Crystal; Case; Functional; Remark; Result
Ru(0001) with 4.0 Cl per nm² on its terrace; etch step *RuCl2 + *Cl → RuCl3(g) (the Ru is an adatom, and takes Cl from the terrace), 1.01 nm² cell; r2SCAN+rVV10; "not checked against measurements; other bonds change too"; energy change of the surface reaction up to the adsorbed products, without desorption 0.40 eV
elementary step *BN → *B + *N on Mo(321); -; r2SCAN+rVV10//rev-vdW-DF2; not checked against measurements; reaction energy with each species adsorbed separately 0.63 eV